Task: estimate the optB88-vdW//r²SCAN+rVV10 result for the reaction Ru(acac)2(CO)2 → Ru(acac)2(CO)* + CO (Ru(acac)2(CO)2 = bis(acetylacetonato)dicarbonylruthenium) at a full inhibitor layer of (dimethylamino)trimethylsilane (bound by SiMe3(NMe2) + H* → SiC3H9* + C2H7N; 0.7 per nm²) on methylated amorphous SiO<sub>2</sub> with 2.8 Si-CH<sub>3</sub>/nm² and 1.4 OH/nm² (model of SiOCH) (1.45 nm² supercell) (remark: not checked against measurements; one patch of a glass that a learned potential made; the slab may have a lower form).
Answer: energy of the transition state with respect to the separated reactants 0.83 eV, E<sub>a</sub> from the adsorbed state 2.14 eV, transition-state energy difference between the inhibited and uninhibited surfaces (inhibited − uninhibited, each at its best site) 0.43 eV, ΔE<sub>r</sub> for forming the adsorbed products from the non-interacting reactants 0.69 eV and reaction energy from the separated reactants to the separated products 1.00 eV

Q: What does optB88-vdW//r²SCAN+rVV10 give for the reaction [C4H11O3P]* + Ru(chd)(CO)3 → [C4H11O3P]Ru(chd)(CO)2* + CO (Ru(chd)(CO)3 = tricarbonyl(1,3-cyclohexadiene)ruthenium) at a full inhibitor layer of butylphosphonic acid (bound by BuPO3H2 → PC4H10O3* + ½ H2; 5.7 per nm²) on bare (0001) face of ruthenium (1.57 nm² supercell) (remark: not checked against measurements; from a constrained structure, not a true saddle; the reference layer relaxed to a lower form)?
A: The energy of the transition state with respect to the separated reactants is 7.09 eV and the E<sub>a</sub> from the adsorbed state is 7.73 eV.

Task: estimate the optB88-vdW//r²SCAN+rVV10 result for the reaction N-H* + Ru(cymene)(chd) → N-Ru(cymene)(chd·H)* (Ru(cymene)(chd) = (1,3-cyclohexadiene)(p-cymene)ruthenium) at a full inhibitor layer of acetylacetone (enol) (bound by Hacac + NH2* → C5H7O2* + NH3; 3.4 per nm²) on amorphous Si3N4 with 4.3 NH2 and 4.3 NH per nm² (1.16 nm² cell) (remark: not checked against measurements; from a constrained structure, not a true saddle; its edge-sharing tetrahedra may be unusually reactive; one patch of a glass that a learned potential made; the slab has a lower form).
Answer: energy of the transition state with respect to the separated reactants 4.96 eV, E<sub>a</sub> from the adsorbed state 6.09 eV and transition-state energy difference between the inhibited and uninhibited surfaces (inhibited − uninhibited, each at its best site) 4.67 eV